We ran r²SCAN + T-matrix and Boltzmann transport on N_O in monoclinic Ga2O3 (1×10²⁰ cm⁻³ defects of charge -1 on threefold O sites shared by two Ga-centered tetrahedra, ignoring phonon scattering by free carriers, a axis longest and b shortest) (remark: this method missed its lab check on dopants that give free carriers; the defect's scattering is probably a little low) and found that its lattice contribution to the thermal conductivity parallel to a at 300 K is 13.9 W/mK, its lattice thermal conductivity along the b axis at 300 K is 22.5 W/mK and its lattice thermal conductivity κ_L along c* at 300 K is 17.9 W/mK.